First-principles data

Compound	Space group	Functional	Volume per atom [Å³/atom]
NbRu2In	Fm-3m	optPBE-vdW	16.3
PdIn	P213	DFT (PBEsol)	17.5
Sc3SnO	P4/mbm	DFT (PBEsol)	17.0
Pb5S2SeTe2	C2/m	DFT (PBEsol)	29.1